Simulation summary

| Formula | Space group | Case | Method | Result |
|---|---|---|---|---|
| trigonal Al₃InPAs₃ | P3m1, no. 156 | Se-on-P substitution (next to 3 Al and 1 In), 1 in 6 | DFT (PBEsol) | substitution energy 0.5 eV |
| triclinic niobium rhenium sulfide (NbReS₄) | P1̄, no. 2 | two-dimensional (2D) nanosheet, 2 layers | MVS | ionization potential 6.1 eV |